{"formula": "Cs2SrV4O12", "sg": "P4/mmm", "case": "neutral V vacancy, 38-atom cell", "xc": "LAK", "total magnetization of the cell [μB]": 3, "largest atomic spin magnetic moment [μB]": 0.827}